Relaxed structures from a DFT study of the aqueous equilibrium [Sn(H2PO4)(H2O)4]⁺ + H2PO4⁻ ⇌ [Sn(H2PO4)2(H2O)] + 3 H2O; ligand, in any protonation state: phosphate

They can include metastable forms and fragments. Learned potentials proposed many of the starting structures.

A dissolved species (8 H, 10 O, 2 P and 1 Sn atoms, singlet), relaxed in B3LYP-D4 in a continuum of water:
21
pbc="F F F"
Sn 1.743 -1.353 -0.446
O 1.233 0.723 -0.944
P 0.127 1.695 -0.541
O -1.206 1.511 -1.182
O -0.041 1.587 1.045
O 0.606 3.177 -0.856
O -0.118 -1.722 0.569
P -1.643 -1.544 0.521
O -2.013 -0.383 1.553
O -2.018 -0.978 -0.926
O -2.451 -2.749 0.815
O 1.936 0.029 1.911
O 0.314 -1.853 -2.377
H -1.769 -0.009 -1.072
H 0.725 1.121 1.49
H 1.492 3.405 -0.522
H -1.403 0.388 1.515
H 2.812 0.409 2.089
H 1.726 -0.519 2.686
H 0.553 -1.349 -3.173
H -0.605 -1.587 -2.158

A dissolved species (6 H, 9 O, 2 P and 1 Sn atoms, singlet), relaxed in B3LYP-D4 in a continuum of water:
18
pbc="F F F"
Sn 1.831 1.519 0.916
O -1.858 -0.748 1.336
P -1.49 0.674 0.765
O -0.244 1.189 1.495
O -1.341 0.671 -0.732
O -2.741 1.572 1.133
O 0.288 -1.316 -1.573
P 1.111 -1.691 -0.267
O 1.972 -0.488 0.132
O 2.065 -2.859 -0.757
O 0.228 -2.233 0.811
O 0.937 2.015 -1.186
H 0.848 2.968 -1.361
H 2.76 -2.598 -1.387
H -2.904 1.696 2.084
H -0.378 -0.594 -1.399
H 0.018 1.632 -1.212
H -1.101 -1.408 1.201

A dissolved species (8 H, 10 O, 2 P and 1 Sn atoms, singlet), relaxed in B3LYP-D4 in a continuum of water:
21
pbc="F F F"
Sn -1.381 -1.18 1.012
O -0.186 0.483 1.773
P 0.832 1.307 0.985
O 0.283 1.984 -0.234
O 1.472 2.405 1.925
O 2.073 0.369 0.632
O 0.014 -1.216 -0.664
P -0.072 -0.945 -2.182
O -1.614 -0.771 -2.559
O 0.53 -1.96 -3.076
O 0.607 0.472 -2.424
O -2.224 0.822 -0.464
O 0.475 -2.474 1.898
H 1.794 2.086 2.786
H 1.782 -0.416 0.123
H -2.069 -0.133 -1.953
H 0.492 1.112 -1.663
H -1.491 1.481 -0.419
H -3.029 1.266 -0.154
H 0.386 -2.683 2.843
H 1.327 -2.01 1.817

A dissolved species (8 H, 10 O, 2 P and 1 Sn atoms, singlet), relaxed in B3LYP-D4 in a continuum of water:
21
pbc="F F F"
Sn -1.624 -0.496 1.086
O 0.036 0.876 1.426
P 1.478 1.029 0.942
O 1.655 1.485 -0.471
O 2.219 2.105 1.852
O 2.233 -0.338 1.216
O -0.72 -1.222 -0.735
P -0.407 -0.767 -2.168
O -1.727 -0.917 -3.057
O 0.694 -1.5 -2.839
O -0.203 0.812 -2.134
O -2.382 1.329 -0.4
O 0.373 -2.128 1.896
H 2.212 1.91 2.805
H 1.626 -1.08 1.495
H -2.529 -0.531 -2.665
H 0.551 1.107 -1.514
H -1.68 1.499 -1.065
H -2.505 2.166 0.078
H 0.371 -2.972 1.413
H 0.328 -2.366 2.838

A dissolved species with 12 outer waters (30 H, 21 O, 2 P and 1 Sn atoms, singlet), relaxed in B3LYP-D4 in a continuum of water:
54
pbc="F F F"
Sn 1.143 -1.96 1.989
O -2.815 -3.338 0.945
P -2.243 -1.935 1.38
O -1 -2.165 2.259
O -1.892 -1.075 0.175
O -3.419 -1.356 2.217
O -0.599 -2.524 -1.672
P 0.137 -3.701 -0.882
O 1.142 -3.051 0.093
O 0.914 -4.473 -1.992
O -0.859 -4.601 -0.216
O 0.611 -0.194 0.63
H 0.623 0.656 1.183
H 1.634 -3.949 -2.526
H -3.404 -0.327 2.409
H -1.118 -1.911 -1.074
H -0.339 -0.36 0.386
H -2.109 -3.914 0.498
O -0.639 3.544 0.386
H 0.043 3.674 -0.326
H -0.97 4.426 0.612
O -1.756 1.317 -2.665
H -2.196 1.507 -1.805
H -1.894 2.112 -3.201
O -2.614 1.619 -0.007
H -2.284 0.698 0.091
H -1.853 2.222 0.156
O -1.067 1.226 4.08
H -1.037 1.877 4.797
H -0.379 1.522 3.432
O 0.789 -1.22 -3.795
H 0.991 -0.413 -3.272
H 0.18 -1.703 -3.201
O 3.645 -2.203 -0.903
H 3.61 -1.235 -0.882
H 2.779 -2.491 -0.54
O -3.374 1.122 2.659
H -2.543 1.245 3.19
H -3.173 1.478 1.763
O 2.655 -3.145 -3.298
H 3.176 -2.771 -2.548
H 2.08 -2.391 -3.588
O 0.897 0.967 -2.039
H 0.914 0.53 -1.165
H -0.066 1.094 -2.237
O 1.276 3.63 -1.521
H 1.26 2.662 -1.729
H 2.15 3.795 -1.136
O 0.662 1.943 2.113
H 0.218 2.636 1.561
H 1.592 2.243 2.261
O 3.27 2.66 2.54
H 3.412 3.617 2.614
H 3.838 2.387 1.802

A dissolved species with 12 outer waters (32 H, 22 O, 2 P and 1 Sn atoms, singlet), relaxed in B3LYP-D4 in a continuum of water:
57
pbc="F F F"
Sn 0.717 -0.64 -0.523
O 0.643 1.557 -0.339
P -0.323 2.515 0.372
O -1.578 2.865 -0.365
O -0.716 1.866 1.773
O 0.484 3.832 0.691
O -1.407 -0.505 -0.348
P -2.823 -0.357 0.18
O -2.772 -0.06 1.747
O -3.452 0.936 -0.488
O -3.704 -1.539 -0.042
O 0.629 -0.274 2.171
O 0.131 -0.263 -2.849
H -2.818 1.714 -0.478
H -0.154 1.064 2.036
H 1.454 3.661 0.979
H -2.189 0.704 1.957
H 1.584 -0.148 2.384
H 0.327 -1.2 2.346
H 0.976 -0.037 -3.326
H -0.159 -1.176 -3.109
O -4.428 -3.522 1.7
H -4.128 -3.281 2.59
H -4.162 -2.762 1.127
O -3.001 -5.612 0.605
H -3.537 -4.926 1.076
H -2.553 -6.108 1.307
O -0.773 -2.826 -3.021
H -0.14 -3.487 -3.339
H -1.004 -3.113 -2.105
O 2.938 3.314 1.306
H 2.982 2.429 1.743
H 3.314 3.154 0.422
O 3.136 2.019 -1.487
H 3.597 1.292 -1.013
H 2.231 2.007 -1.109
O -1.54 -3.481 -0.397
H -1.935 -4.349 -0.149
H -2.301 -2.866 -0.353
O 2.45 0.671 -3.824
H 3.142 0.015 -3.997
H 2.758 1.166 -3.024
O -0.456 -2.77 2.151
H -0.785 -3 1.25
H 0.091 -3.524 2.416
O 3.15 0.701 2.304
H 3.761 0.596 3.049
H 3.631 0.348 1.517
O -1.41 2.103 -3.119
H -0.928 1.254 -3.042
H -1.474 2.423 -2.197
O 4.326 -0.093 -0.054
H 4.024 -0.957 -0.379
H 5.295 -0.142 -0.069
O -0.738 6.372 0.996
H -0.088 6.935 1.442
H -0.292 5.505 0.908

A dissolved species with 12 outer waters (34 H, 23 O, 2 P and 1 Sn atoms, singlet), relaxed in B3LYP-D4 in a continuum of water:
60
pbc="F F F"
Sn -0.244 -0.506 0.248
O 0.497 1.55 0.486
P 0.045 2.748 1.333
O -1.174 3.457 0.829
O -0.22 2.23 2.807
O 1.267 3.754 1.393
O -1.928 -0.112 1.5
P -3.171 0.707 1.857
O -2.855 1.414 3.256
O -3.335 1.885 0.803
O -4.437 -0.061 1.955
O 1.045 0.098 3.412
O -1.561 0.245 -1.554
H -2.552 2.512 0.764
H 0.3 1.365 3.054
H 2.137 3.308 1.176
H -1.942 1.791 3.274
H 1.855 -0.065 2.862
H 0.558 -0.762 3.395
H -1.279 -0.324 -2.313
H -1.389 1.212 -1.786
O 1.843 -0.876 -2.422
H 2.482 -1.098 -3.116
H 0.991 -1.286 -2.715
O 0.574 -3.733 0.929
H 0.829 -4.657 1.071
H 1.368 -3.297 0.531
O -1.528 -3.376 -0.943
H -0.844 -3.548 -0.258
H -2.319 -3.023 -0.472
O 3.274 -0.427 1.896
H 3.066 -1.066 1.178
H 3.459 0.417 1.435
O -0.655 -1.845 -3.008
H -0.938 -2.205 -3.862
H -0.988 -2.47 -2.309
O -1.017 2.773 -2.034
H -1.058 3.139 -1.127
H -0.064 2.606 -2.214
O 3.202 2.079 0.566
H 3.622 2.365 -0.283
H 2.362 1.658 0.287
O -3.927 -2.368 0.098
H -4.119 -1.719 -0.619
H -3.996 -1.816 0.9
O 2.69 -2.291 -0.15
H 3.479 -2.803 -0.388
H 2.425 -1.818 -0.976
O 1.551 1.889 -2.785
H 1.496 1.977 -3.749
H 1.607 0.915 -2.626
O 3.988 2.87 -1.926
H 4.688 2.352 -2.351
H 3.144 2.528 -2.313
O -0.152 -2.396 3.285
H 0.128 -2.894 2.481
H 0.146 -2.939 4.03
O -4.273 -0.351 -1.777
H -3.346 -0.039 -1.676
H -4.811 0.328 -1.341
